Computed values

clean (11-20)-oriented AlN surface, reaction NH3(g) → NH2* + H* (dissociative adsorption; NH2 goes to the Al atom and H to the N atom) at two bonded surface atoms (bare Al and bare N), cell cross-section 1.07 nm² parallel to the surface by r2SCAN+rVV10 -> R(N-Al) in the transition-state geometry, new bond 1.89 angstrom, R(H-N) in the transition-state geometry, new bond 1.32 angstrom, d(N–H) at the TS (bond cleaved) 1.36 angstrom, lower bound on the imaginary vibrational wavenumber of the transition state 1420 cm-1